DFT results

Formula	Case	Theory	Remark	+2/+1 trap level above the valence band edge of amorphous Al$_2$O$_3$ [eV]
V_O defect in the interface region of a-Al$_2$O$_3$ on a-SiO$_2$	2.6 Å into the amorphous Al2O3 from interface 1, at a site bonded to 3 Al	HISS	one site in one model; a nearby site is lower; a lower state of another sort isn't counted; not converged with the cell's size; a lower structure may be missing; the same calculation in HSE06 missed its lab check	3.51